{"formula": "W₂Se₃S", "case": "nanosheet", "xc": "r2SCAN", "remark": "doubtful", "valence band maximum below the vacuum level [eV]": 5.26}
{"formula": "In₃GaS₄", "sg": "Pm, No. 6", "xc": "PBE+D3(BJ)", "effective mass of electrons [m0]": 0.16}
{"formula": "wakefieldite (YVO₄)", "case": "(1 0 0) surface, 7.1 Å thin film", "xc": "PBEsol", "valence band maximum below the vacuum level [eV]": 7.36}
{"formula": "chalcopyrite CuGaSe2", "sg": "I-42d", "xc": "PBE", "remark": "doubtful: it includes the strain energy of another functional's geometry", "ΔHf [eV/atom]": -0.47, "lab value": "formation enthalpy = -316.6 kJ/mol"}